1. RuIrSi4(11-20) surface (No. 166), 7.7 Å slab: DFT (LDA) (remark: doubtful: it includes the strain energy of another functional's geometry) surface energy 1.78 J m-2
2. Hf3TiO8 (P-43m), neutral Hf vacancy, 24-atom cell, from the pure elements: DFT-PBE (remark: doubtful: it includes the strain energy of another functional's geometry) E_f 16.85 eV
3. Ge3SSeTe (No. 156): SevenNet-l3i5 (machine-learned potential) (remark: doubtful: it relaxed to a cell whose proportions differ from the given one's by over 8%) E_form -0.16 eV atom⁻¹
4. BiCu (No. 194), V_Bi^0 defect, 32-atom cell, Bi-rich growth conditions: MACE-MPA-0 (machine-learned potential) E_f 1.16 eV
5. ZnCdO2 (No. 123): DFT-PBEsol (remark: doubtful) density of states within about 0.4 eV of the Fermi energy 0.046 states/eV per atom
6. Sn3Bi2(0001) surface (No. 164), 14.0 Å slab: DFT-PBE surface energy 0.18 J m-2
7. YScN2(010) surface (No. 12), 6.6 Å slab: HSEsol calculated band gap 1.90 eV
8. In5GaAs6 (No. 6): DFT-PBE unit-cell edge length a 7.500 Å, b-axis lattice constant 4.324 Å, cell parameter along the c axis 10.60 Å, angle β between the conventional lattice vectors a and c 90.04 degrees
9. Ca3MgTe8 (No. 148): DFT-r2SCAN volume 34.4 Å^3/atom
10. Bi3SbTe6 (No. 8): PBE+D3(BJ) average spacing between adjacent layers 10.06 Å
11. InW (No. 221): DFT (LDA) volume 17.2 Å^3/atom
12. SiP, Si_P^0 defect (site 1 of 3) in a sheet, 36 atoms per supercell: SCAN M_tot per cell 1 Bohr magnetons, largest local spin magnetic moment μ_spin 0.252 Bohr magnetons
13. Sc2GaN3 (No. 71): DFT-PBE unit-cell edge length a 3.143 Å, b-axis lattice constant 4.515 Å, cell parameter along the c axis 9.324 Å, crystal density 5.061 g/cm³, average nearest-neighbor distance 2.193 Å, shortest nearest-neighbor distance 2.182 Å
14. TiTaCo6 (No. 123), Hf_Ta defect, 1/4 substitution: DFT-PBEsol density of states within about 0.4 eV of the Fermi energy 1.184 states/eV per atom
15. SnGe3Se2Te2(010) surface (No. 8), 8.2 Å slab: DFT-PBEsol average nearest-neighbor distance 2.652 Å, slab thickness between the outermost nuclei 6.450 Å, shortest nearest-neighbor distance 2.559 Å
16. LaCu2(10-11) surface (No. 191), 7.9 Å slab: DFT-PBEsol density of states within about 0.2 eV of the Fermi energy 0.808 states/eV per atom